First-principles data

At the r2SCAN+U level, ilmenite-type cobalt(II) titanate shows a theoretical density of 4.97 g/cm³ and an E_compound − E_competing phases of -1 meV atom⁻¹. In experiments on it, the density is 5 g/cm³ (rhombohedral, 298 K).

According to r2SCAN, LaGaTe₂ (R-3m) has a theoretical density of 5.54 g/cm³, an E_compound − E_competing phases of 143 meV atom⁻¹ and an E_coh of 3.97 eV/atom.

According to vdW-DF-cx, Hf₂Te (C2/m) has a theoretical density of 11.52 g/cm³, an E_compound − E_competing phases of -6 meV atom⁻¹ and an electronic DOS g(E_F) of 0.52 per eV per atom.

According to r2SCAN, Sr3Al2O6 (I4/mmm) has a theoretical density of 4.83 g/cm³, an E_compound − E_competing phases of 43 meV atom⁻¹ and an E_coh of 5.86 eV/atom.